Formula & Space group & Theory & Formation energy from the elements [eV atom⁻¹] \\
\hline
Al7Pt & Pmmm, orthorhombic & MACE-MPA-0 (machine-learned potential) & -0.2 \\